Calculated properties

According to PBEsol on rescaled r²SCAN geometries, the V_Ti–Cl complex in TiAlN₂ (I4₁/amd, tetragonal) (remark: not checked against measurements; the small cell strains the interstitial, raising its energy; the lone vacancy reconstructs, with one Al atom moved from its own site to a site of Ti) has a common logarithm of the vacancy content per matrix atom that puts half of the Cl in Cl–vacancy complexes at 100 °C of -23.9, a common logarithm of the vacancy content per matrix atom that puts half of the Cl in Cl–vacancy complexes at 400 °C of -13.1 and a common logarithm of the vacancy content per matrix atom that puts half of the Cl in Cl–vacancy complexes at 800 °C of -8.0.